First-principles data

Crystal, Symmetry, Case, Theory, Remark, Result, experiment
NiZnAs, No. 216, -, HSE03, -, D(E) averaged from about 0.4 eV below to about 0.4 eV above EF 0.353 states/eV per atom, -
HfNiGe, No. 62, "(100) slab, 9.7 Å thick", SG4, -, work function φ 4.48 eV, -
fluorite-type PtAl2, No. 225, "Pt-site Lu, substituted fraction x = 1/16", TM, doubtful: it includes the strain energy of another functional's geometry, substitution energy E_sub 2.42 eV, -
Hf3Zr3C4N2, No. 164, "neutral C-on-N antisite defect, supercell of 36 atoms", HSE06 hybrid DFT, -, D(E) averaged from about 0.4 eV below to about 0.4 eV above EF 0.139 states/eV per atom, -
TeO2, No. 19, -, evGW@r2SCAN, -, calculated largest energy gap near the Fermi level 4.935 eV; calculated E_LUMO − E_HOMO 4.935 eV, TeO2 (amorphous): optical gap = 3.44 eV
Mn2Si3Ge, Amm2, -, DFT (PBEsol), -, Ge–neighbour distance averaged over the 10 closest atoms 2.524 Å, -
delta-AuSn, P63/mmc, "Ti substituting for Sn, 1 in 16", SevenNet-l3i5 (machine-learned potential), -, substitution energy E_sub 0.33 eV, -
chalcopyrite-type CuPN2, -, "P-site Rh, 6.25% Rh substitution", HSE06 hybrid DFT, -, calculated largest energy gap near the Fermi level 1.601 eV; calculated E_LUMO − E_HOMO 1.570 eV, -
Nb4O5, No. 137, "Nb-site Ti, substituted fraction x = 1/16", DFT (PBEsol), -, D(E) averaged from about 0.4 eV below to about 0.4 eV above EF 0.359 states/eV per atom, -
TiMo7, No. 123, "neutral Ti monovacancy, supercell of 32 atoms", HSE06 hybrid DFT, -, D(E) averaged from about 0.4 eV below to about 0.4 eV above EF 0.529 states/eV per atom, -
LaNiGa, P63/mmc, "neutral Ni vacancy, 24-atom cell", HSE12, -, D(E) averaged from about 0.4 eV below to about 0.4 eV above EF 0.772 states/eV per atom, -
Pt5Pd, P4/mmm, "neutral B interstitial, 24-atom cell, Pt-rich", HSE06 hybrid DFT, doubtful: it includes the strain energy of another functional's geometry, formation energy E_f -1.04 eV, -
PdNiIn2, Fm-3m, "neutral Pd-on-Ni antisite, 32-atom cell, from the pure elements", N12, doubtful: it includes the strain energy of another functional's geometry, formation energy E_f -0.79 eV, -
Sr6CuAg5Zn6, P-62m, -, HSE06 hybrid DFT, -, D(E) averaged from about 0.4 eV below to about 0.4 eV above EF 0.541 states/eV per atom, -
Ti3Sn, Pm-3m, "Ta substituting for Sn, 1 in 8", r2SCAN meta-GGA, -, D(E) averaged from about 0.4 eV below to about 0.4 eV above EF 1.252 states/eV per atom, -
FeRu4CoAl6, No. 38, -, HSEsol, not the ground state, calculated band gap Eg 0.00 eV, -
Ta3NbCr3, No. 187, -, PET-OMat-S (machine-learned potential), -, enthalpy of formation -0.02 eV per atom, -
Rb2ReI6, No. 225, "(111) slab, 6.5 Å thick", HSE12, not the ground state, IP 6.39 eV, -
BaSi, Pnma, "(010) surface, 8.1 Å film", DFT (PBEsol), -, specific surface energy 0.67 J m-2, -
NiAl, P-3m1, "Ga substituting for Al (next to 9 Al and 3 Ni), 1 in 27", r2SCAN meta-GGA, doubtful, spin polarization near EF -38.38 %; maximum local spin moment 0.885 Bohr magnetons, -
Fe6AlSi5, No. 71, -, PET-OMat-S (machine-learned potential), -, min. optical phonon freq. at Γ (imag. as negative) 179.1 cm^-1, -
Zr2TiNi, No. 99, "(110) slab, 8.7 Å thick", DFT-LDA, doubtful: it includes the strain energy of another functional's geometry, specific surface energy 1.86 J m-2, -
AgSn5Sb4, Fmmm, -, r2SCAN+D3(BJ)-ATM, -, D(E) averaged from about 0.4 eV below to about 0.4 eV above EF 0.453 states/eV per atom, -
YScPd2Ga2, No. 164, "(11-20) slab, 8.8 Å thick", MS1, doubtful: it includes the strain energy of another functional's geometry, specific surface energy 1.62 J m-2, -